rev-vdW-DF2 gives PtTiO4 (space group Cmmm) a density of 7.849 g/cm³, a mean distance to the nearest neighbour of 1.978 Å, a lattice constant a of 6.460 Å, a lattice constant b of 6.514 Å, a lattice constant c of 3.086 Å and a shortest distance from Pt to another atom of 2.003 Å. DFT-PBEsol gives AlGa2N3 (space group Cm) a density of 5.214 g/cm³, a mean distance to the nearest neighbour of 1.916 Å, a lattice constant a of 11.62 Å, a lattice constant b of 3.158 Å, a lattice constant c of 7.494 Å and a β of the conventional cell of 105.1 °. DFT (r2SCAN) gives Ga4C3 (space group R-3m) a density of 6.044 g/cm³, a mean distance to the nearest neighbour of 2.010 Å, a lattice constant a of 3.375 Å, a lattice constant c of 26.31 Å and a mean distance from the Ga site to its 4 nearest neighbours of 2.118 Å. DFT (r2SCAN) predicts that Ga2PtNiZr8 (space group P422) has a density of 7.810 g/cm³, a mean distance to the nearest neighbour of 2.758 Å, a lattice constant a of 6.674 Å, a lattice constant c of 5.360 Å and a mean distance from the Pt site to its 10 nearest neighbours of 2.801 Å. DFT-PBEsol predicts that LiSmPd2P2 (space group P-3m1) has a density of 7.478 g/cm³, a mean distance to the nearest neighbour of 2.533 Å, a lattice constant a of 4.100 Å, a lattice constant c of 6.592 Å and a mean distance from the Pd site to its 7 nearest neighbours of 2.507 Å. DFT-PBEsol gives MnGa4 (space group Im-3m) (-1% biaxial strain in the (110) plane) (remark: not the ground state) a density of 6.718 g/cm³, a mean distance to the nearest neighbour of 2.373 Å, a shortest distance from Mn to its first shell of neighbours of 2.363 Å, a longest distance from Mn to its first shell of neighbours of 2.388 Å and a strain normal to the (110) plane of 0.565 %. DFT (r2SCAN) predicts that Ta2Sn3Zr3N2 (space group Fmmm) has a density of 9.232 g/cm³, a mean distance to the nearest neighbour of 2.394 Å, a lattice constant a of 8.621 Å, a lattice constant b of 8.760 Å, a lattice constant c of 9.715 Å and a mean distance from the Sn site to its 2 nearest neighbours of 2.374 Å. DFT-PBEsol predicts that L12 Ni3Ge has a density of 9.423 g/cm³, a mean distance to the nearest neighbour of 2.493 Å, a lattice constant a of 3.526 Å and a mean distance from the Ni site to its 12 nearest neighbours of 2.493 Å. In the lab, it shows a = 3.57 Å (ordered Cu3Au type). DFT (r2SCAN) gives Hg4Zn3STe6 (space group R3m) a density of 6.840 g/cm³, a mean distance to the nearest neighbour of 2.678 Å, a lattice constant a of 4.440 Å, a lattice constant c of 76.61 Å and a mean distance from the Zn site to its 4 nearest neighbours of 2.658 Å. DFT (r2SCAN) predicts that Y2Ag2In3 (space group C2/m) has a density of 7.470 g/cm³, a mean distance to the nearest neighbour of 2.890 Å, a lattice constant a of 10.99 Å, a lattice constant b of 4.492 Å, a lattice constant c of 7.304 Å and a β of the conventional cell of 114.6 °. DFT-PBEsol gives Fe3TlGe2 (space group P6/mmm) (remark: not the ground state) a density of 9.558 g/cm³, a mean distance to the nearest neighbour of 2.468 Å, a lattice constant a of 5.182 Å, a lattice constant c of 3.864 Å and a mean distance from the Tl site to its 6 nearest neighbours of 2.591 Å. DFT (r2SCAN) predicts that HgMn4S4Te (space group Cm) has a density of 4.566 g/cm³, a mean distance to the nearest neighbour of 2.486 Å, a lattice constant a of 13.64 Å, a lattice constant b of 4.156 Å, a lattice constant c of 10.07 Å and a β of the conventional cell of 120.5 °. DFT (r2SCAN) gives VGeO4 (space group Pmmn) a density of 5.436 g/cm³, a mean distance to the nearest neighbour of 1.886 Å, a lattice constant a of 6.237 Å, a lattice constant b of 6.246 Å and a lattice constant c of 5.884 Å. DFT (r2SCAN) predicts that wurtzite InAs has a density of 5.530 g/cm³, a mean distance to the nearest neighbour of 2.643 Å, a lattice constant a of 4.310 Å, a lattice constant c of 7.082 Å and a mean distance from the As site to its 4 nearest neighbours of 2.645 Å. Measurements on it find a = 4.274 Å (wurtzite). Measurements on InAs (cubic, F-43m) find a density of 5.667 g/cm³ (300 K). hybrid DFT (HSE06) predicts that Sr2P2O2Se3 (space group C2/m) has a density of 4.339 g/cm³, a mean distance to the nearest neighbour of 2.141 Å, a lattice constant a of 13.25 Å, a lattice constant b of 3.831 Å, a lattice constant c of 9.527 Å and a β of the conventional cell of 126.8 °. DFT-PBEsol gives Cd2HgS2Se (space group I4mm) a density of 7.534 g/cm³, a mean distance to the nearest neighbour of 2.715 Å, a lattice constant a of 3.887 Å, a lattice constant c of 16.59 Å and a mean distance from the Hg site to its 6 nearest neighbours of 2.763 Å.